Computed values

monoclinic Ru10SiGe (#12) by LAK (remark: doubtful: it includes the strain energy of another functional's geometry) → Ru5Ge–Ru5Si mixing energy (Cmmm endmembers as reference) 2.088 meV atom⁻¹